Computed values

RPA@r2SCAN predicts that Li2AlBS4 [I-4] has an enthalpy of formation of -1.30 eV atom⁻¹.

PBEsol predicts that SrPtWO6 [P312] has a θD from elastic constants of 316.8 K.